Within HSE06, a neutral As vacancy (site 1 of 2) in Ga6NP3As2 (space group P1) (24-atom cell, from the pure elements) (remark: doubtful: it includes the strain energy of another functional's geometry) is found to have a formation enthalpy of 2.40 eV. A neutral vacancy on the indium sublattice (V(In)) in Zr₂In (space group P6₃/mmc) (Zr-rich limit, 36-atom supercell) was studied in N12 (remark: doubtful: it includes the strain energy of another functional's geometry), where its formation enthalpy equals 2.13 eV. Neutral antisite selenium on the silver sublattice (Se(Ag)) in AgSn₂TeSe₃ (space group R3̄m) (28-atom supercell, referenced to the pure elements) was studied in PBEsol, where its formation enthalpy equals 0.54 eV. Within HSE06, a neutral vacancy on the sulfur sublattice (V(S)) (site 5 of 5) in cadmium sulphide (CdS) (space group R3m) (S-rich limit, 40-atom supercell) is found to have a formation enthalpy of 3.18 eV.